First-principles data

KAsF$_6$ in P$\bar{1}$; r2SCAN+rVV10; computed band gap: 6.63 eV
GaSeCl in Pca2$_1$; HSE06+D3; formation energy: -0.99 eV per atom
GaTlCa$_2$ in Fm$\bar{3}$m; DFT-PBE; computed band gap: 0.00 eV
WNa$_4$O$_5$ in P$\bar{1}$; DFT-r2SCAN; density: 4.98 g/cm³; energy above competing phases: -131 meV/atom; cohesive energy: 4.82 eV/atom
KCd$_3$Cl$_7$·4H$_2$O in P2$_1$/m; r2SCAN+rVV10; density: 3.17 g/cm³; energy above competing phases: -7 meV/atom; cohesive energy: 3.25 eV/atom
Ho2CuSb4 in C2/m; r2SCAN+rVV10; highest plasma frequency of any direction: 5.31 eV; difference between the highest and the lowest plasma frequency: 4.05 eV
Th$_2$N$_2$ClF in P4/nmm; r2SCAN+rVV10; density: 8.62 g/cm³; energy above competing phases: 5 meV/atom; cohesive energy: 6.92 eV/atom
CuBaP in P6$_3$/mmc; DFT-r2SCAN; density: 5.50 g/cm³; energy above competing phases: -62 meV/atom; cohesive energy: 3.99 eV/atom; states at Fermi level: 0.11 per eV per atom
Ba$_2$Tl$_2$O$_3$ in R$\bar{3}$m; DFT-r2SCAN; magnetic moment: 0.00 μB per atom
CsF in P6$_3$/mmc; DFT-r2SCAN; density: 4.62 g/cm³; energy above competing phases: 40 meV/atom; cohesive energy: 3.60 eV/atom; vs experimental value: CsF (Fm-3m): cohesive energy 711 kJ/mol (heats of formation); CsF (NaCl structure, Fm-3m): density 4.627 g/cm³
Bi2IBr in C2/m; r2SCAN+D4; formation energy: -0.44 eV per atom
cubic perovskite Rh$_3$ScB; phonons alone in r2SCAN, at 300 K; mean free path of electrons at 300 K in r2SCAN: 5.1 nm
cubic perovskite PdSrH$_3$; DFT-PBEsol; phonon-limited resistivity at 300 K: 4.9 μΩ cm
TlPt$_5$Sb in P4/mmm; linear response in PBEsol; electron-phonon coupling λ: 0.15
SnIrEr in P$\bar{6}$2m; PBEsol, harmonic; mean force constant of Sn by PBEsol: 155 N/m
BiSn$_4$TlBa$_2$ in R$\bar{3}$m; r2SCAN+rVV10; width of the hyperbolic range of photon energy: 0.00 eV; chroma C*: 1; lightness L*: 83; redness a*: -1; yellowness b*: 1; least plasma energy over polarisations: 2.79 eV